According to r2SCAN, TeSe5 (C2) has an electron effective mass of 0.14 electron masses.
According to r2SCAN+rVV10 with independent particles and HSE06's gap, where absorption reaches 1 per μm, orthorhombic LiB5C (P212121, #19) (remark: 0.84 eV above the gap) has a photon energy at which absorption reaches 1 per μm of 3.08 eV.